At the ωB97X-D3(BJ) level, gaseous MoF5(NCO)⁺ (doublet, cation of: pentafluoro(isocyanato)molybdenum) shows a ∠(F–Mo–N)_max of 180 °.
According to ωB97X-D3(BJ), gaseous MoF5(NH2)⁺ (doublet, cation of: amidopentafluoromolybdenum) has a ∠(F–Mo–N)_max of 180 °.
According to ωB97X-D3(BJ), gaseous MoF4(NH2) (name: amidotetrafluoromolybdenum) has a ∠(F–Mo–N)_max of 113 °.